First-principles data

We ran PBEsol on MgCaAsI (space group No. 25) (+3% biaxial strain in the (001) plane) (remark: without LO-TO splitting) and found that its highest Γ-point phonon frequency is 321 cm^-1.
We ran PBEsol on CdMg2 (space group No. 225) (remark: doubtful) and found that its mean nearest-neighbour distance is 2.888 angstrom and its mean Cd-site bond distance (CN = 8) is 2.888 angstrom.
When a nanosheet of GaInSSe (+1% biaxial strain in its plane) is calculated with LDA, the hole effective mass (harmonic mean over directions) is 2.318 m0.
When TiNi4SiO8 (space group No. 216) is calculated with HSE06, the net magnetic moment μ is 0.57 μB per atom.
We ran PBEsol on MnRu2NiAl4 (space group Cmmm) and found that its electronic DOS in a window of about ±0.4 eV centered on the Fermi energy is 0.525 states/eV per atom, its spin polarisation near the Fermi level is -41.12 % and its largest atomic spin magnetic moment is 1.977 Bohr magnetons.
When FeZnTl2F7 (space group No. 74) is calculated with PBE+U, the a-axis lattice constant is 7.789 angstrom, the unit-cell parameter b is 10.89 angstrom and the lattice constant c is 8.419 angstrom.
When TiHfPb2O6 (space group No. 107) is calculated with r²SCAN, the computed smallest direct gap is 3.019 eV.
When ordered TiGa0.5Al0.5 (space group No. 65) (-0.75% uniaxial strain along [010]) is calculated with PET-OMat-S (machine-learned potential), the volume is 15.9 Å^3/atom.
When ZrSnO3 (space group No. 221) (on the lattice of PbZrO3) is calculated with LDA, the elastic tensor component C44 is 57.04 GPa, the ν_VRH is 0.305, the aggregate compressional wave velocity V_P is 6.756 km s⁻¹, the shear sound speed (polycrystalline) is 3.578 km s⁻¹ and the Debye temperature Θ_D from the average sound velocity is 495.6 K.
We ran PBEsol on RuHfBa2O6 (space group No. 123) (-0.8% biaxial strain in the (001) plane) (remark: not the ground state; doubtful) and found that its energy difference ΔE with respect to the unstrained lattice is 2.352 meV per atom and its average in-plane stress (tensile positive) is -3.237 GPa.
When AgCo (space group No. 187) is calculated with PBEsol, the frequency of the lowest Γ-point optical mode (negative values denote imaginary frequencies) is 99.48 cm^-1.
When NbTiGe2 (space group No. 65) (+2.4% shear strain between [010] and [001]) is calculated with LDA, the electronic DOS in a window of about ±0.2 eV centered on the Fermi energy is 0.546 states/eV per atom.
When ZnCuSe2 (space group No. 26) is calculated with SevenNet-l3i5 (machine-learned potential), the volume is 22.1 Å^3/atom.
We ran PBE on Fe2CoPd (space group P4/mmm) (-1.2% biaxial strain in the (001) plane) and found that its net magnetic moment μ is 1.90 μB per atom.
When NaH2N (space group No. 82) is calculated with MACE-MPA-0 (machine-learned potential), the formation energy from the elements is -0.46 eV per atom. In the lab, NaH2N (Fddd) shows a formation enthalpy of -118.8 kJ/mol (298 K).
When HgSnSe3 (space group P3m1) (+3.6% uniaxial strain along [11-20], other dimensions held) is calculated with LDA, the electronic DOS in a window of about ±0.2 eV centered on the Fermi energy is 0.568 states/eV per atom, the energy difference ΔE with respect to the unstrained lattice is 7.919 meV per atom and the uniaxial stress (tension positive) is 2.800 GPa.
We ran HSE06 on NbTaLi8K2O10 (space group No. 1) and found that its computed energy band gap is 5.70 eV.
When PCl3 (space group No. 173) is calculated with LDA (remark: doubtful: it includes the strain energy of another functional's geometry), the formation energy from the elements is -0.84 eV per atom.
We ran PBEsol on Cr3VSi4 (space group No. 146) and found that its electronic DOS in a window of about ±0.2 eV centered on the Fermi energy is 0.909 states/eV per atom.
We ran LDA on InBP2 (space group No. 160) (-2% biaxial strain in the (0001) plane) and found that its computed energy band gap is 0.00 eV.
When MgSr2BaSi2O8 (space group No. 164) is calculated with rigid-ion Morse (force field), the volume is 13.6 Å^3/atom.
We ran SCAN on RhBaSrO4 (space group No. 107) (remark: doubtful) and found that its net magnetic moment μ is 0.00 μB per atom.
We ran optB88-vdW on ReMoS4 (space group No. 160) (at 6 GPa) and found that its volume is 16.7 Å^3/atom.
We ran PBEsol on TaHfSi (space group No. 62) and found that its volume is 17.2 Å^3/atom.